Simulation summary

Crystal, System, Functional, Remark, Result
"Al0.67Sc0.33N (wurtzite), Mg content 2.08% and Hf content 2.08% of cation sites", "stress-free, Al30Sc16HfMgN48 SQS supercell, one configuration", LDA, not checked against measurements, unit-cell parameter a 3.265 Å; c 4.910 Å
CHC-covered Ru(0001), simulation cell of 1.02 nm² in the surface plane, r²SCAN+rVV10//rev-vdW-DF2, at best metastable in rev-vdW-DF2, "mean reaction energy per adsorbate for forming the adlayer from CH4(g) and H2(g), at 9.8 nm⁻² 3.42 eV"
O vacancy with added H near the interface of SiO2 on Si(001) (model 2), "0.8 Å deep in Si, measured from interface 1", r2SCAN, one site in one model; the passivant doesn't stay bonded at the defect; includes a wider rearrangement of the stack; not checked against measurements, "ΔE_pass (molecular H2 reference, E_F at Si midgap, negative if exothermic) 0.48 eV"
interstitial H near SiO2 on Si-strained Si0.75Ge0.25(110), "Si0.75Ge0.25 side of interface 2, 8.5 Å in, coordinated by 2 Si when charged +1 and by 1 Si when charged -1", r2SCAN, one site in one model; a metastable level in HSE06; the same calculation in HSE06 missed its lab check, "ε(+1/0) − E_VBM, Si0.75Ge0.25 0.46 eV; ε(0/-1) − E_VBM, Si0.75Ge0.25 0.08 eV"
"freestanding (111)-oriented Hf0.5Zr0.5O2 thin film 5 cation layers thick, cut from the ferroelectric orthorhombic Pca2_1 phase", "polar axis: c, ordering: alternate Hf/Zr planes, positive-face adsorbate: Cl⁻, negative-face adsorbate: H⁺, coverage: 1 of each per 45 Å² cell", r²SCAN on r²SCAN+rVV10 geometries, not checked against measurements, "surface energy σ (mean of both faces, relative to the crystal and free HCl at 0 K) 1.0 J/m^2; energy with respect to the bulk monoclinic (P21/c) phase and isolated HCl at 0 K 326.2 meV per cation; energy of the parent bulk crystal relative to the bulk monoclinic (P21/c) phase 54.6 meV per cation; adsorption energy ΔE_ads of HCl on the bare slab, normalized per pair of surface charges added (negative if stabilizing) -2.578 eV"
gaseous C4H2, name: butadiyne, ωB97M-V//ωB97X-D3(BJ), -, vertical IP 10.05 eV; adiabatic ionization energy 9.90 eV
Mo(110) with 8.0 F/nm² on the terrace, "etch step *MoOF + *F → MoOF2(g) (the Mo is an adatom, and takes F from the terrace), lateral cell area of 1.12 nm²", transition-state theory on RPBE//r²SCAN+rVV10, not checked against measurements; a lower path may exist; other bonds change too; the products lie above the transition state, log10 of the first-order rate constant k (s⁻¹) for crossing the barrier at 25 °C 0.7; log10 of the first-order rate constant k (s⁻¹) for crossing the barrier at 250 °C 6.1; log10 of the first-order rate constant k (s⁻¹) for crossing the barrier at 600 °C 9.0
amorphous phase of In-Ga-Zn-O with 2:1:1 cation stoichiometry, nearest metal to an H on metal at an O vacancy holding one H (charge -1; with two electrons trapped on metals), r²SCAN ΔSCF, "not checked against measurements; a learned potential made the glass; without the cell's charged background, about 0.2 eV higher per unit of positive charge; most sites may ionize in a larger cell; some sites aren't minima in HSE06; some sites include a lasting rearrangement of the glass; most sites are probably less stable than at charge +1", "average Ga 2p chemical shift at 6 gallium sites from the mean gallium binding energy in the defect-free film 0.04 eV; min. ΔBE(Ga 2p) (6 Ga sites, vs. mean Ga BE of the defect-free film) -0.45 eV; E_b(Ga 2p, highest of 6 Ga sites) − E_b(Ga 2p, defect-free film mean) 0.29 eV"
wurtzite GaN, "Na-on-Ga substitution, charge 0, spin 1, about Cs symmetry, nucleus: Ga with 4 N at 1.93 to 1.94 Å, 1.94 Å from the atom with the most spin, mean of 2 alike, the higher in isotropic coupling's size of 2 such", DD-PBE0 on HSE06 geometries, the isotropic part lacks core polarization, A_iso(⁶⁹Ga) -49.4 MHz; Ga-69 dipolar hyperfine constant A_dip (A∥ = A_iso + 2A_dip) 0.67 MHz
"Cu(110) slab, initially bare, with S surface coverage of 16.7 atoms per square nanometre", "reaction S(g) → S(surface), lateral cell area of 0.72 nm²", rev-vdW-DF2//r²SCAN+rVV10, "r2SCAN+rVV10 missed its lab check; a rebuilt layer, which a real surface needn't reach", average reaction energy from zero to this coverage -4.03 eV
"the aqueous cleavage of the Si-C bond of Si(OH)3-CH2NH2 (a cluster model of a low-k film, as made or after a plasma) by OH⁻", "3 further explicit waters, etchant at 1 mol/L, associative path", ωB97M-V/C-PCM//B3LYP-D4, this method missed its lab check, "relative Gibbs energy of the pre-reactive complex (25 °C, separated reactants as zero) -13.4 kJ/mol; Gibbs free energy of the first transition state (Si-O bond formation) relative to the separated reactants at 25 °C 72.7 kJ/mol; ΔG of the adduct intermediate with respect to the separate reactants at 25 °C 48.2 kJ/mol; G(TS2) − ΣG(isolated reactants) for Si–C bond breaking with H transfer at 25 °C 90.2 kJ/mol; ΔG(separated reactants → product complex) at 25 °C -122.2 kJ/mol"
pair of neutral Mn and Ru atoms in vacuum, "lowest-energy electronic solution found, vs. two non-interacting atoms", scalar-relativistic LDA, not checked against measurements, interaction potential at an internuclear distance of 2 Å -3.574 eV
O-site Cl dopant in amorphous InGaZnO (In/Ga/Zn = 3/1/1), -, DD-PBE0, "a learned potential made the glass; not checked against measurements; some sites trap no further electrons; some of its traps are shallow in r2SCAN, and may ionise in a larger cell", SD of the (+1/-1) CTL over sites 0.36 eV
a-SiO2 (4.1 OH/nm²), "reaction O-H* + AlCl3 → O-AlCl2* + HCl at a full inhibitor layer of (dimethylamino)trimethylsilane (bound by SiMe3(NMe2) + H* → SiC3H9* + C2H7N; 2.8 per nm²), less one molecule per cell,, at a gas pressure of 10 Pa, in a 1.45 nm² simulation cell", transition-state theory on rev-vdW-DF2//r²SCAN+rVV10, not checked against measurements; one patch of a glass that a learned potential made; the slab has a lower form; with estimated vibrations, "E_a(from adsorbed state, 250 °C) in the Arrhenius rate law 0.65 eV; lg(k/s⁻¹) for the reaction starting from the adsorbed state, 250 °C 6.8; log10 of the back-reaction rate constant in s⁻¹ at 250 °C 7.8; k_B T² d ln k_des/dT for the gaseous product at 250 °C 0.30 eV; decadic logarithm of the rate constant for release of the gaseous product from the surface in s⁻¹ at 250 °C 12.8; log10 of the reaction probability per surface collision at 250 °C 0.0"
gas-phase dissociative ionization e⁻ + Hdmpd → dmpd + H⁺ + 2 e⁻, "parent molecule: 2,4-dimethyl-1,3-pentadiene, dmpd: 2,4-dimethylpentadienyl radical", ωB97M-V//ωB97X-D3(BJ), -, thermochemical reaction threshold ΔE(0 K) 17.02 eV
monoclinic HfO2, "N-on-O substitution adjacent to a F-on-O substitution, charge -1, spin 1/2, on the O site with 4 Hf at a mean 2.20 Å and the O site with 3 Hf at a mean 2.08 Å, about C1 symmetry, nucleus: Hf with 6 O at 2.07 to 2.28 Å and 1 F at 2.17 Å, with the most spin", DD-PBE0 on HSE06 geometries, -, Voronoi spin population of the atom 0.272 electrons